{"compound": "Sb≡Si3 in place of •Si≡Si3 near the (001) Si/HfO₂ interface", "system": "0.6 Å into the Si from interface 1, the upper (001) face of Si against HfO2", "method": "HISS", "remark": "one site in one model; shallow levels aren't counted", "thermodynamically stable charge state across the entire band gap of Si [e]": 0.00}
{"compound": "clean monoclinic WO₃(001)", "system": "ordered monolayer of the phosphonic acid C11H23O3P (R-PO(OH)2 → RPO3H* + H*, R = undec-10-enyl, H* on a surface anion), 1.84 molecules per nm², 1 per cell", "method": "rev-vdW-DF2", "remark": "this kind of calculation missed its lab check; protons moved, so the layer isn't quite the equation's product", "SAM thickness (uncoated surface's top atom to molecules' top atom, H atoms excluded) [Å]": 6.0}
{"compound": "α-gallium mononitride", "system": "Pt atom occupying a Ga lattice site (Pt_Ga), charge +2, spin 1/2, about Cs symmetry, nucleus: Ga with 4 N at 1.92 to 2.01 Å, 3.21 Å from the atom with the most spin, mean of 4 alike", "method": "DFT-HSE06", "remark": "the isotropic part lacks core polarization", "⁶⁹Ga isotropic hyperfine coupling [MHz]": -17.5, "⁶⁹Ga anisotropic hyperfine parameter b (A∥ = a + 2b) [MHz]": -0.78}
{"compound": "molybdenum monocarbide", "space_group": "P-6m2", "system": "Cd diffusion via vacancies, on Mo's site, paired with a vacancy of Mo", "method": "DFT-r2SCAN", "Q_Bader(Cd), lowest-energy state [e]": 0.71, "Cd magnetic moment in the lowest-energy configuration [Bohr magnetons]": 0, "ground-state relaxation volume [Å^3]": 3.7, "nearest cadmium-carbon separation in the lowest-energy state [Å]": 2.29, "nearest cadmium-molybdenum separation in the lowest-energy state [Å]": 2.95}
{"compound": "(111) face of bare gold", "system": "ordered monolayer of the phosphonic acid C18H39O3P (R-PO(OH)2 → RPO3* + H2, R = octadecyl), 4.58 molecules per nm², 1 per cell", "method": "rev-vdW-DF2", "remark": "this kind of calculation missed its lab check; without the herringbone reconstruction", "SAM thickness (uncoated surface's top atom to molecules' top atom, H atoms excluded) [Å]": 21.1}
{"compound": "Sn in place of one Ti atom 5.1 Å below the Si/Ti-terminated TiSi(210) surface", "system": "axes b < c < a", "method": "r²SCAN+rVV10 on rescaled rev-vdW-DF2 geometries", "remark": "the same calculation in rev-vdW-DF2 missed its lab check on pure metals", "E_f(Sn_Ti) with μ_Sn from solid α-Sn and μ_Ti from solid Ti [eV]": 4.89}
{"compound": "ferroelectric Pca2_1 Hf₀.₅Zr₀.₅O₂(001) film sandwiched between Mo(110) electrodes under short-circuit conditions", "system": "8 cation planes thick, ordered alloy, bcc Mo strained to fit the film, abrupt single-domain model, polarization counted from cubic fluorite, with Mg in place of all the outermost cations and 1 O removed for each outermost cation at its top interface, polarized toward the top interface", "method": "PBEsol on r²SCAN+rVV10 geometries", "remark": "not checked against measurements; the film became distorted at an interface", "internal electric field along the film normal (positive along the polarization) [MV/cm]": 3.8}
{"compound": "monoclinic zirconium(IV) oxide", "system": "Pd atom occupying a Zr lattice site (Pd_Zr), net spin 2 μB at charge +2 and 1 μB at charge +1, in a metastable form at charge +1", "method": "DD-r²SCAN + one-dimensional multiphonon theory with HSE06 coupling", "remark": "the same atoms are lower as another defect; the host also self-traps holes; such values missed their lab check badly, and real capture can be far faster", "direct nonradiative multiphonon hole capture cross section at T = 300 K, initial charge state +1 [cm²]": 2.5e-17}
{"compound": "amorphous GaZnO_x (Ga/Zn = 5/1)", "system": "hydroxyl's H at an O vacancy holding two H (charge +2)", "method": "HSE06 on r²SCAN geometries", "remark": "such values missed their lab check, which had only other elements; a learned potential made the glass", "average absolute value of C_Q(²H) across 8 sites [MHz]": 0.210, "min. absolute ²H QCC (C_Q, 8 sites) [MHz]": 0.072, "largest absolute ²H quadrupole coupling constant C_Q among 8 sites [MHz]": 0.275, "standard deviation (1σ) of the magnitude of the ²H quadrupolar coupling constant C_Q over 8 sites [MHz]": 0.068}
{"compound": "o-hafnium(IV) oxide", "space_group": "Pca2₁", "system": "W atom occupying a Hf lattice site (W_Hf), charge +1, spin 1/2, about C1 symmetry, nucleus: W with 7 O at 1.93 to 2.20 Å, part of the defect and with the most spin", "method": "DFT-HSE06", "remark": "transition-metal guests' couplings missed their lab check; much of the isotropic part may be the PAW potential's error; the PAW potential made test molecules' isotropic parts too large; the electron may be partly the host's own; the orbital term is left out, and may be large; the isotropic part lacks core polarization; in a test radical the isotropic part was over 25% off the all-electron value", "tungsten-183 isotropic HFCC [MHz]": -177}
{"compound": "aqueous cleavage of the Si-O bond of Si(OSi(OH)3)F2-OSi(OH)3 (a cluster model of SiO2) by water (helped by H3PO4)", "system": "3 further explicit waters, etchant at 1 mol/L, associative path", "method": "LC-ωPBE-D3(BJ)/SMD//B3LYP-D4", "remark": "this method missed its lab check; the change with temperature is unreliable", "base-10 logarithm of the per-bond Eyring rate in s⁻¹ at 80 °C and an etchant concentration of 1 mol L⁻¹": 3.9, "base-10 logarithm of the per-bond Eyring rate in s⁻¹ at 160 °C and an etchant concentration of 1 mol L⁻¹": 3.2}
{"compound": "first intermediate in the aqueous cleavage of the Si-O bond of Si(OH)3-OSi(NH2)3 (a cluster model of silicon oxynitride) by water (helped by H3PO4)", "system": "3 further explicit waters, etchant at 1 mol/L, associative path; at this point: adduct", "method": "B3LYP-D4/C-PCM", "interatomic distance r(Si-O) for the bond to the departing group [Å]": 1.778}